First-principles data

1. orthorhombic Au₄Ca₂Zn₃ (space group Cmce, no. 64): r2SCAN states at Fermi level with spin-orbit coupling 0.32 per eV per atom
2. orthorhombic Ir₃Rh (space group Cmmm, no. 65): r2SCAN states at Fermi level with spin-orbit coupling 0.98 per eV per atom, cohesive energy with spin-orbit coupling 6.13 eV/atom
3. monoclinic CrK₂NpTe₄ (space group P2/m, no. 10): r²SCAN+rVV10 states at Fermi level with spin-orbit coupling 0.26 per eV per atom
4. rhombohedral Be₉HfNb₂ (space group R3̄m, no. 166): r2SCAN states at Fermi level with spin-orbit coupling 0.32 per eV per atom, cohesive energy with spin-orbit coupling 4.67 eV/atom
5. tetragonal FePtZr₄ (space group I422, no. 97): r2SCAN states at Fermi level with spin-orbit coupling 1.01 per eV per atom, cohesive energy with spin-orbit coupling 5.77 eV/atom
6. tetragonal Nb₂NiSn (space group P4/mmm, no. 123): r2SCAN states at Fermi level with spin-orbit coupling 0.85 per eV per atom
7. Pd3Sn2S2 (space group I213): r2SCAN states at Fermi level with spin-orbit coupling 0.35 per eV per atom
8. orthorhombic AuInMnTe₃ (space group Pnma, no. 62): r²SCAN+rVV10 states at Fermi level with spin-orbit coupling 0.28 per eV per atom